Compound	System	Theory	Remark	TS energy vs. gas-phase reactant [eV]
reaction MoCp(CO)2(NO)* → MoCp(CO)(NO)* + CO* on Mo(321) precovered with 10.8 NH per nm²	1.67 nm² cell	optB88-vdW//rev-vdW-DF2	the same calculation in rev-vdW-DF2 missed its lab check on clean surfaces' barriers; the saddle has no imaginary mode on a rigid slab; an earlier saddle may be higher	-1.57
CH3CH2I* dissociating to C2H5* + I* on Rh(111) at 2.5 Me-amd/nm²	1.57 nm² cell, Me-amd: N,N'-dimethylacetamidinate	RPBE//rev-vdW-DF2	any barrier to entering the layer is left out	1.32
surface reaction HCOOH* → HCO* + OH* on the (0001) facet of Ru precovered with 2.5 acac nm⁻²	1.59 nm² cell, acac: acetylacetonate	optB88-vdW//rev-vdW-DF2	the same calculation in rev-vdW-DF2 missed its lab check on clean surfaces' barriers; any barrier to entering the layer is left out	-0.68
the reaction CH3CH2OH* → CH2CH2OH* + H* on Ir(111) precovered with 1.9 (EtCp) per nm²	1.61 nm² cell	rev-vdW-DF2	this method missed its lab check on clean surfaces' barriers; any barrier to entering the layer is left out	0.19